Computed values

When O substituting for C in Zr2TaC (P63/mmc) (12.5% O) is calculated with r²SCAN, the lattice parameter along the a axis is 3.216 Å, the cell length c is 15.48 Å, the average distance from the impurity site to the 6 nearest atoms is 2.306 Å and the ΔV_atom/V_atom is -0.177 %.
When Al2B3As2P3 (Cm) is calculated with PBEsol, the V/N is 15.5 Å³/atom.
When the (001) surface of AlW2 (Fmmm) (6.5 Å film) is calculated with PBEsol, the WF is 5.71 eV.
When the (001) face of monoclinic ZrO2 (#14) (t_film = 8.0 Å) is calculated with PBEsol, the ionization potential is 7.16 eV.
When GeTe (#72) is calculated with HSE06 (remark: doubtful: the step to a band edge, which was taken from another method's bands, may not hold here), the theoretical minimum direct energy gap is 0.568 eV.
We ran PBEsol on a 2D sheet of BiSbO2Br2 and found that its electron affinity (EA) is 4.88 eV.
When the neutral point defect Ga_Pt in BaPtZnGa (#160) (periodic cell with 32 atoms) is calculated with PBEsol (remark: doubtful), the mean density of states in a window of roughly ±0.4 eV centred on EF is 0.545 states/eV per atom.
When the (11-20) face of ordered Mg0.5Zn0.5O (#156) (t_film = 8.2 Å) is calculated with LDA, the electron affinity (EA) is 3.81 eV.